Compound; System; Method; Remark; Quadrupole coupling C_Q of ⁶⁷Zn [MHz]; Field-gradient asymmetry η
InGaZnO4 in a low-density amorphous state at 5.53 g/cm³; "Zn atom (bonded to 4 O; 3.35 Å from the defect) at an O vacancy (charge 0; the missing O was bonded to 3 In and 1 Ga; nearest metals In at 2.2 Å, Ga at 2.2 Å, In at 2.4 Å, In at 2.8 Å and In at 3.0 Å)"; r2SCAN meta-GGA; "such values missed their lab check; a learned potential made the glass"; 22.1; 0.48